DFT results

We ran HSE on TlIn3S5 [C2/m] and found that its clamped-ion dielectric permittivity ε(∞) is 6.70, its n is 2.59, its double refraction is 0.101, its optical reflectivity at photon energies below E_g is 0.196 and its α_el is 34.2 Å³ per formula unit.

We ran r2SCAN and r2SCAN+rVV10 on K2AgBi [Cmcm] and found that its clamped-ion dielectric permittivity ε(∞) is 7.53, its ionic dielectric constant is 4.03, its n is 2.74, its double refraction is 0.583, its optical reflectivity at photon energies below E_g is 0.217 and its α_el is 22.7 Å³ per formula unit.

When HgBeSe2 [P-4m2] is calculated with HSE, the clamped-ion dielectric permittivity ε(∞) is 7.49, the n is 2.74, the double refraction is 0.082, the optical reflectivity at photon energies below E_g is 0.216 and the α_el is 14.8 Å³ per formula unit.

We ran HSE on tetragonal YNbO4 [I41/a] and found that its clamped-ion dielectric permittivity ε(∞) is 4.16, its n is 2.04, its double refraction is 0.056, its optical reflectivity at photon energies below E_g is 0.117 and its α_el is 9.08 Å³ per formula unit.

We ran r²SCAN on Y2Hf2O5S2 [I4/mmm] and found that its clamped-ion dielectric permittivity ε(∞) is 4.79, its ionic dielectric constant is 10.5, its n is 2.19, its double refraction is 0.058, its optical reflectivity at photon energies below E_g is 0.139 and its α_el is 24.1 Å³ per formula unit.

When Sr4BiSbO [Cmcm] is calculated with r2SCAN and r2SCAN+rVV10, the clamped-ion dielectric permittivity ε(∞) is 7.62, the n is 2.76, the double refraction is 0.102, the optical reflectivity at photon energies below E_g is 0.219, the α_el is 35.3 Å³ per formula unit and the wavenumber of the highest-lying longitudinal polar phonon is 337 1/cm.

When NaY3SiS7 [P63] is calculated with r²SCAN, the clamped-ion dielectric permittivity ε(∞) is 6.27, the ionic dielectric constant is 9.39, the n is 2.50, the double refraction is 0.031, the optical reflectivity at photon energies below E_g is 0.184 and the α_el is 37.4 Å³ per formula unit.

When SrBiO2Cl [Cmcm] is calculated with HSE, the clamped-ion dielectric permittivity ε(∞) is 3.77, the n is 1.94, the double refraction is 0.157, the optical reflectivity at photon energies below E_g is 0.102 and the α_el is 11.5 Å³ per formula unit.

We ran r²SCAN on LaAlWO6 [P312] and found that its clamped-ion dielectric permittivity ε(∞) is 4.14, its ionic dielectric constant is 22.7, its n is 2.04, its double refraction is 0.039, its optical reflectivity at photon energies below E_g is 0.116 and its α_el is 14.1 Å³ per formula unit.

When Sr4Fe4O11 [Cmmm] is calculated with r2SCAN+U and PBEsol+U, the clamped-ion dielectric permittivity ε(∞) is 9.46, the ionic dielectric constant is 22.5, the n is 3.08, the double refraction is 0.586, the optical reflectivity at photon energies below E_g is 0.259 and the α_el is 40.8 Å³ per formula unit.

When tetragonal double perovskite Sr2ZnWO6 is calculated with HSE, the clamped-ion dielectric permittivity ε(∞) is 4.15, the n is 2.04, the double refraction is 0.009, the optical reflectivity at photon energies below E_g is 0.117 and the α_el is 15.3 Å³ per formula unit.

We ran HSE on LaAgTeS [R-3m] and found that its clamped-ion dielectric permittivity ε(∞) is 7.45, its n is 2.73, its double refraction is 0.006, its optical reflectivity at photon energies below E_g is 0.215 and its α_el is 18.1 Å³ per formula unit.

When KZnBe3F9 [P-6c2] is calculated with HSE, the clamped-ion dielectric permittivity ε(∞) is 1.82, the n is 1.35, the double refraction is 0.005, the optical reflectivity at photon energies below E_g is 0.022 and the α_el is 9.24 Å³ per formula unit.

When Ba6Y2Fe4O15 [P2/c] is calculated with HSE, the clamped-ion dielectric permittivity ε(∞) is 3.88, the n is 1.97, the double refraction is 0.038, the optical reflectivity at photon energies below E_g is 0.106 and the α_el is 52.0 Å³ per formula unit.

We ran r2SCAN and r2SCAN+rVV10 on Rb2Te2 [P-62m] and found that its clamped-ion dielectric permittivity ε(∞) is 4.00, its ionic dielectric constant is 1.84, its n is 2.00, its double refraction is 0.635, its optical reflectivity at photon energies below E_g is 0.111 and its α_el is 22.3 Å³ per formula unit.

We ran HSE on BaZrO3 [Imma] and found that its clamped-ion dielectric permittivity ε(∞) is 4.24, its n is 2.06, its double refraction is 0.001, its optical reflectivity at photon energies below E_g is 0.120 and its α_el is 9.22 Å³ per formula unit. In the lab, BaZrO3 (Pm-3m) shows an electronic permittivity of 4.